Computed values

compound & space group & case & method & remark & conduction band minimum below the vacuum level [eV] & experiment \\
\hline
c-boron nitride(1 1 0) & - & 16.7 Å thick & DFT-LDA & - & 4.52 & BN (cubic, F-43m): electron affinity = -0.3 eV \\
TiSnO4 & I-4m2 & (100) surface, 3.8 Å film & DFT (PBEsol) & - & 4.88 & - \\
WSSe & Imm2 & sheet, 1 layer & rev-vdW-DF2 & - & 3.70 & - \\
SnO2 & P3221 & (0001) surface, 10.6 Å film & WC & - & 5.79 & SnO2 (P42/mnm): electron affinity = 4.8 eV \\
SiGe(1 0 0) & #51 & slab thickness 4.0 Å, H-passivated & HSE06@PBE & - & 2.59 & - \\
indium aluminum antimonide InAl$_{2}$Sb$_{3}$ & #119 & (1 0 0)-oriented surface, 6.7 Å thick & r2SCAN+D4 & - & 4.70 & - \\
zinc-blende ZnO(1 1 0) & - & 8.2 Å thick & PBE0@PBE & - & 4.32 & ZnO (P63mc): electron affinity = 4.35 eV (approximate) \\
monoclinic zirconium dioxide(0 0 1) & #14 & 8.0 Å thick & DFT (PBE) & doubtful: a label or description may not fit the structure that was computed & 3.18 & ZrO2 (phase not stated): electron affinity = 2.4 eV \\